First-principles data

compound & space group & system & functional & remark & result \\
\hline
gas-phase ion-pair formation e⁻ + ScCp2H → ScCp2⁺ + H⁻ + e⁻ & - & - & ωB97M-V//ωB97X-D3(BJ) & not checked against measurements & thermochemical threshold energy at 0 K 7.28 eV \\
ScAl & Pm-3m & vacancy-assisted La migration, starting from La_Al + V_Al, lowest-energy pair with La moved to the Sc site & DFT-r2SCAN & not checked against measurements; the whole cell distorts, so it may depend on the cell's size; an upper bound; activation energies built on it missed their lab check & migration barrier (in all three dimensions) 3.19 eV; top of the highest hop in which the guest moves (above the lowest guest-vacancy pair) 2.03 eV \\
gaseous Ga(NMe2)3 & - & name: tris(dimethylamido)gallium & binary-encounter-Bethe (BEB) theory on G0W0 levels//ωB97X-D3(BJ) & not checked against measurements & total electron-impact ionization cross section at 8 eV 0.0196 Å²; total electron-impact ionization cross section at 10 eV 0.936 Å²; total electron-impact ionization cross section at 12 eV 2.06 Å²; total electron-impact ionization cross section at 15 eV 4.65 Å²; total electron-impact ionization cross section at 20 eV 11.0 Å²; total electron-impact ionization cross section at 30 eV 20.1 Å² \\
clean iridium (111) surface & - & ordered monolayer of the phosphonic acid C7H9O3P (R-PO(OH)2 → RPO3H* + ½ H2, R = benzyl), 2-molecule cell, 4.49 molecules/nm² & rev-vdW-DF2 & not checked against measurements; a thicker slab probably binds a little more strongly & reaction energy per molecule (from the uncoated surface and the gas, negative if favourable) -1.50 eV; reaction energy per area (from the uncoated surface and the gas, negative if favourable) -6.7 eV/nm² \\